Computed values

the reaction ScCp2Cl* → ScCp2* + Cl* on Al/Sc-terminated Al3Sc(111) precovered with 3.4 CH3CH(CH2)CH3 per nm², 2.03 nm² cell / r2SCAN+rVV10//rev-vdW-DF2 (remark: the same calculation in rev-vdW-DF2 missed its lab check on clean surfaces' barriers; the barrier may be too high, as the path starts above the reactants' lowest state) / Ea from the adsorbed reactant 1.52 eV / ETS relative to the gas-phase reactant 0.94 eV
4H-SiC in P6₃mc, native C interstitial next to substitutional Mg on the Si site, polytype 4H, total charge Q = +1, local symmetry Cs / DFT-r2SCAN / shortest C–C bond length at the defect 1.516 Å / interatomic distance d_Mg–C from the defect Mg, averaged over 2 adjacent C atoms 1.901 Å / total spin magnetic moment 1 μB
non-crystalline In–Ga–Zn oxide with [In]:[Ga]:[Zn] = 2:3:1, In atom (bonded to 6 O; to 5 O without the defect; 3.43 Å from the defect) at an O vacancy holding one H (charge +1; as H on metal; the missing O was bonded to 1 In, 2 Ga and 1 Zn; nearest metals Ga at 1.8 Å, Zn at 2.2 Å, In at 2.4 Å, Ga at 3.1 Å and Zn at 3.5 Å) / DFT-r2SCAN (remark: such values missed their lab check, which had only other elements; a learned potential made the glass; includes a lasting rearrangement of the glass) / ¹¹⁵In NQCC (C_Q) 251 MHz / asymmetry ηQ of the quadrupole coupling tensor 0.60
CHOH adsorbed on Ru(10-15) precovered with 1.8 (EtCp) per nm², 1.69 nm² cell / RPBE//rev-vdW-DF2 (remark: the same calculation in rev-vdW-DF2 missed its lab check on clean surfaces; the clean surface's cell may differ in width) / change in adsorption energy relative to the clean surface (positive = weaker binding) 0.08 eV
amorphous InZnO_x (In/Zn = 1/5), Zn atom (neighbours O at 1.91, 1.94 and 2.03 Å; H at 1.65 Å; nearest metal Zn at 2.86 Å; 1.65 Å from the defect) at interstitial H (charge -1; as H on metal; nearest metals Zn at 1.7 Å, Zn at 1.7 Å, Zn at 2.1 Å, Zn at 2.6 Å and In at 3.1 Å) / DFT-r2SCAN (remark: not checked against measurements; a learned potential made the glass; usually not the lowest form at this charge; without the cell's charged background, about 0.2 eV higher per unit of positive charge; with the core hole its sign may differ) / initial-state Zn 1s binding energy relative to the average for zinc in the defect-free film 0.24 eV / initial-state zinc 1s core-electron binding energy minus that of the same atom without the defect 0.26 eV
the gas-phase dissociation BH(iPr)2 → B(iPr)2 + H / B2GP-PLYP-D3(BJ)//ωB97X-D3(BJ) (remark: not checked against measurements) / bond dissociation energy at 0 K 4.35 eV
Ga-P bond breaking by H₃PO₄(aq) in GaP modeled as a Ga(OH)₂(H₂O)-PH₂ cluster, with 1 additional explicit H₂O, etchant 1 mol/L, path beginning with the incoming ligand binding to the metal / B3LYP-D4/C-PCM (remark: this method missed its lab check; the metal has fewer neighbors than in many solids, so may react far more easily than its film; the metal may hold too few waters; ωB97M-V's barriers on metals are below measured ones) / ΔG(lower → upper point) at T = 25 °C using the barrier-determining pair from ωB97M-V 59.8 kJ/mol
AlN, interstitial H next to substitutional Ca on the Al site, charge +1, spin 1/2, about C1 symmetry, nucleus: Al with 4 N at 1.85 to 1.94 Å, 1.94 Å from the atom with the most spin / DD-PBE0 on HSE06 geometries / quadrupole coupling constant CQ(²⁷Al) 9.42 MHz / Voronoi atomic spin population ρ -0.001 electrons
wurtzite BeO in P6₃mc, interstitial W diffusion, path: the lowest for long-range travel within one plane, charge +2 / DD-r2SCAN (remark: not checked against measurements) / activation energy for migration 1.64 eV
gas-phase dissociation VO(OEt)3 → VO(OEt)2 + OEt / r2SCAN-D4//ωB97X-D3(BJ) (remark: not checked against measurements; a structure keeps a stray imaginary mode) / bond dissociation energy at 0 K 3.77 eV
Ga+V co-substituted ZrO₂ with the tetragonal P42/nmc structure (cation-site fractions: 3.12% Ga, 3.12% V), σ = 0, single SQS configuration, Zr₃₀GaVO₆₄ / DFT-r2SCAN (remark: the same calculation in r2SCAN+rVV10 missed its lab check) / mean static k value at fixed strain 48.0 / lowest principal clamped static permittivity ε^S 19.4 / intermediate principal static dielectric constant (strain-clamped) 60.9 / largest principal static dielectric constant at fixed strain 63.6
hexagonal Co in P6₃/mmc, constant hydrostatic P = 8 GPa, tension ∥ [0001], other σij relaxed, σ and ε referenced to the state under P alone / DFT-PBEsol (remark: past the first instability in PBEsol) / transverse strain ε_[21̄1̄0] under an applied tensile strain of 12.5% -2.0 % / transverse strain ε_[21̄1̄0] under an applied tensile strain of 15% -2.3 % / transverse strain ε_[21̄1̄0] under an applied tensile strain of 17.5% -2.6 % / transverse strain ε_[21̄1̄0] under an applied tensile strain of 20% -2.8 % / transverse strain ε_[21̄1̄0] under an applied tensile strain of 22.5% -3.1 % / transverse strain ε_[21̄1̄0] under an applied tensile strain of 25% -3.3 %
gas-phase abstraction Ru(PhEt)(chd) + F → Ru(cyclo[C(CH2CH2)CHCHCHCHCH])(chd) + HF, PhEt: ethylbenzene, chd: 1,3-cyclohexadiene / transition-state theory with Eckart tunneling on PW6B95-D3(BJ)//ωB97X-D3(BJ) (remark: not checked against measurements; in ωB97M-V at 300 °C it's limited by collisions, so only an upper bound; overstated, as the saddle lies below the reactants) / log10 rate constant (cm3 molecule-1 s-1, 100 °C, high-P limit) -9.3 / log10 rate constant (cm3 molecule-1 s-1, 200 °C, high-P limit) -9.2 / log10 rate constant (cm3 molecule-1 s-1, 300 °C, high-P limit) -9.2 / log10 rate constant (cm3 molecule-1 s-1, 400 °C, high-P limit) -9.2
Na/Rh(100) (single adatom) / RPBE (remark: the same calculation in r2SCAN+rVV10 missed its lab check on barriers) / lowest-barrier direction's hop activation energy 0.114 eV
α-quartz SiO2 in P3221, C on O's site next to interstitial Li, net spin 1 μB at charge 0 and 0 μB at charge -1 / DFT-HSE06 / acceptor level (0/-1) above Ev 4.33 eV / acceptor level (0/-1) below Ec 3.49 eV
reaction Mo((CH₃)₃CN)2(N(CH₃)₂)2* → Mo((CH₃)₃CN)2(CH₃NCH₂)(N(CH₃)₂)* + H* on Mo(321) precovered with 5.4 Si per nm², simulation cell of 1.67 nm² in the surface plane / rev-vdW-DF2 (remark: this method missed its lab check on clean surfaces' barriers) / Ea from the adsorbed reactant 0.57 eV / ETS relative to the gas-phase reactant -2.33 eV
gaseous Zn(MeCp), name: (methylcyclopentadienyl)zinc / binary-encounter-Bethe (BEB) theory on G0W0 levels//ωB97X-D3(BJ) (remark: not checked against measurements) / electron impact energy at maximum σ_ion 74 eV
β-Ga₂O₃, vacant Ga site next to substitutional Mg on the Ga site, at Ga sites with 4 O neighbors (average 1.84 Å) and 4 O neighbors (average 1.84 Å), spin moment 2 μB in the +2 charge state and 1 μB in the +1 charge state / DFT-HSE06 (remark: the same atoms are lower as another defect; such values missed their lab check) / effective vibrational energy ħΩ of the charge +2 state along the +2/+1 configuration coordinate 35 meV / energy released on relaxing charge state +1 from the equilibrium geometry of charge state +2 to its own 1.38 eV / Huang–Rhys factor for lattice relaxation after the charge-state change +2 → +1, evaluated in charge state +1 31 / effective vibrational energy ħΩ of the charge +1 state along the +2/+1 configuration coordinate 39 meV / 0 K emission peak width (FWHM) for capture of a CBM electron by the +2 charge state 0.60 eV
shorted metal-ferroelectric-metal structure of Pca2_1 Hf₀.₅Zr₀.₅O₂(001) with Ti-terminated TiN(111) as top and bottom electrodes, 8 cation planes thick, ordered alloy, rock-salt TiN strained to fit the film, abrupt single-domain model, polarization counted from cubic fluorite, with Ta in place of the metal of the electrode's first plane at its top interface, at the bottom electrode / r2SCAN+rVV10 (remark: this method missed its lab check; includes any change in the interface's bonding) / electron barrier change ΔΦn upon polarization switching (away from the electrode minus toward it) 0.56 eV / λ_eff 0.047 Å
non-crystalline In–Ga–Zn oxide with [In]:[Ga]:[Zn] = 5:1:6, O atom (of a hydroxyl; neighbours In at 2.24 Å (which has 6 O), In at 2.28 Å (6 O), In at 2.34 Å (6 O); H at 0.996 Å; 1.0 Å from the defect) at interstitial H (charge +1; as a hydroxyl; nearest metals Zn at 2.4 Å, In at 2.5 Å, In at 2.6 Å, In at 2.7 Å and In at 3.0 Å), spectral broadening 1 eV, measured ZnO peak used as the energy calibration standard / r2SCAN with half a core hole (remark: such values missed their lab check; a learned potential made the glass; the structure isn't a minimum in HSE06) / O K-edge absorption onset at a cross section of 0.25 Mb 533.18 eV / normalized first moment of the O K-edge XAS spectrum over 528–548 eV 539.83 eV / O K-edge NEXAFS peak position (1st of 2) 535.1 eV / O K-edge NEXAFS peak energy (2nd peak out of 2) 540.4 eV
GaN, substitutional P on the N site next to substitutional B on the Ga site, charge 0, Cs symmetry, local vibrational mode: the 3rd highest of 7, mostly of atoms other than the defect's B, in a phonon gap / PBEsol at r2SCAN's lattice (remark: its lab check passed, but had no case like this) / mode frequency (harmonic) 452 cm^-1
InGaZnO₄ in the amorphous state, O atom (bonded to 1 In, 1 Ga and 2 Zn; 3.09 Å from the defect) at an O vacancy holding two H (charge 0; as one H on metal and a hydroxyl; the missing O was bonded to 3 In; nearest metals In at 2.0 Å, In at 2.2 Å, In at 2.3 Å, Zn at 3.0 Å and In at 3.2 Å) / DFT-r2SCAN (remark: not checked against measurements; a learned potential made the glass; includes a lasting rearrangement of the glass; with the core hole its sign may differ) / initial-state O 1s binding energy relative to the average for oxygen in the defect-free film 0.31 eV / initial-state oxygen 1s core-electron binding energy minus that of the same atom without the defect -0.07 eV
luzonite Ga3AlAs4 in P-43m, interstitial Ta, an ordered alloy / r2SCAN with HSE06 band edges (remark: a lower state may be missing; spin-orbit coupling matters here, and is left out; less sure for a partly filled d or f shell) / double donor level (+2/+1) above Ev 0.84 eV / double donor level (+2/+1) below Ec 0.83 eV / donor level (+1/0) above Ev 1.23 eV / donor level (+1/0) below Ec 0.44 eV
vacuum-separated Hf₀.₅Zr₀.₅O₂ (010) slab containing 2 cation planes and constructed from the non-centrosymmetric orthorhombic structure (space group Pca2_1), polarization along the c axis, alternating Hf/Zr layers, coverage of 2 H₂O per 27 Å² on each surface / HSE06 on r2SCAN+rVV10 geometries (remark: the same calculation in r2SCAN+rVV10 missed its lab check) / surface energy γ (mean of both faces, relative to the crystal and free H2O at 0 K) -0.06 J/m²